{"formula": "orthorhombic Ca6InAl2", "sg": "Immm, No. 71", "xc": "DFT (r2SCAN)", "In 5s electron count per atom (filled states)": 1.6, "barycentre of the filled part of the In 5s band referenced to the Fermi energy [eV]": -4.94, "In 5p electron count per atom (filled states)": 3.6, "barycentre of the filled part of the In 5p band referenced to the Fermi energy [eV]": -0.99, "Al 3p electron count per atom (filled states)": 3.2, "barycentre of the filled part of the Al 3p band referenced to the Fermi energy [eV]": -1.32}